Ga₃P₂As (C2/m), neutral phosphorus-site vacancy (next to 1 As and 3 Ga), 36-atom cell, from the pure elements
functional: SevenNet-0 (machine-learned potential)
energy of formation: 1.43 eV

MoNiAu₂ (P4mm)
functional: DFT (PBEsol)
elastic Debye temperature θ_D: 272.4 K

YWAs₃ (P2₁/m)
functional: MS-B86bl
V/N: 30.5 Å³ per atom

ZrPd5Zn4 (P4/mmm), (110) surface, 8.5 Å film
functional: DFT (PBEsol)
remark: doubtful
near-Fermi-level density of states (DOS, window half-width ≈ 0.2 eV): 0.516 states/eV per atom